Computed values

| crystal | symmetry | system | theory | remark | result |
|---|---|---|---|---|---|
| Sc$_5$SiSe$_4$S | No. 12 | (001) in-plane biaxial strain of -1% | DFT (r2SCAN) | - | volume 21.3 Å³/atom |
| SrPbZr$_3$O$_8$ | No. 8 | - | DFT-PBEsol | - | electron effective mass 1.66 m_e |
| AgCd$_2$AlTe$_4$ | No. 121 | - | MACE-MPA-0+D3(BJ) (machine-learned potential) | - | shear modulus (Hill average) 12.11 GPa; Young's modulus (Hill average) 33.10 GPa; elastic constant C11 51.18 GPa; elastic constant C12 36.34 GPa; elastic constant C13 37.70 GPa; elastic constant C33 48.47 GPa |
| CaRhO$_3$ | No. 63 | - | DFT-PBEsol | - | density of states within about 0.2 eV of the Fermi level 0.470 states/eV per atom; spin polarisation near the Fermi level -33.96 %; largest spin moment on one atom 0.545 μB |
| ordered Mg$_{0.5}$Hg$_{0.5}$SnSb$_2$ | No. 82 | - | PET-OMAD-S (machine-learned potential) | - | lowest optical phonon at the zone centre (negative if imaginary) 24.66 cm⁻¹ |
| Hf3Mn4Al | R-3m | - | PET-OMat-S (machine-learned potential) | - | lowest optical phonon at the zone centre (negative if imaginary) 101.3 cm⁻¹ |
| Pb6S2SeTe3 | C2/m | -0.75% biaxial strain in the (001) plane | SevenNet-0 (machine-learned potential) | - | energy relative to the unstrained cell 0.520 meV/atom; mean in-plane stress, positive in tension -0.346 GPa |
| Ta$_3$Cu$_5$ | No. 65 | same cell size and shape as Ta$_3$Co$_5$ | DFT (LDA) | - | density of states within about 0.2 eV of the Fermi level 0.748 states/eV per atom |
| Ta$_2$MoSe$_4$Te$_2$ | No. 156 | - | MVS | - | density of states within about 0.2 eV of the Fermi level 0.605 states/eV per atom |
| Ti$_4$NiGaN$_2$ | No. 187 | -1% [1-100] uniaxial strain | LAK | - | density of states within about 0.2 eV of the Fermi level 0.618 states/eV per atom |
| TiCoPtAl | No. 216 | - | MACE-MPA-0 (machine-learned potential) | - | formation energy -0.76 eV/atom |
| ordered Cd$_{0.6}$Hg$_{0.4}$Se$_{0.8}$Te$_{0.2}$ | No. 44 | - | r²SCAN+D3(BJ)-ATM+SOC | - | formation energy -0.50 eV/atom |
| Cs2MgMnAg2S4 | C222 | - | SevenNet-0+D3(BJ) (machine-learned potential) | - | shear modulus (Hill average) 10.18 GPa; Young's modulus (Hill average) 26.49 GPa; Poisson's ratio (Hill average) 0.302; longitudinal speed of sound in a polycrystal 2.848 km/s; transverse speed of sound in a polycrystal 1.518 km/s; elastic Debye temperature 170.6 K |
| Pb$_2$ScBiO$_6$ | No. 225 | - | DFT (LDA) | - | computed smallest direct gap 2.112 eV |
| GdAgOTe | P4/nmm | - | hybrid DFT (HSE06) | - | electron effective mass 0.22 m_e |
| ordered Al$_{0.5}$Ga$_{0.5}$NbO$_4$ | No. 8 | +1% [001] uniaxial strain | DFT-PBEsol | doubtful | electron effective mass 1.39 m_e |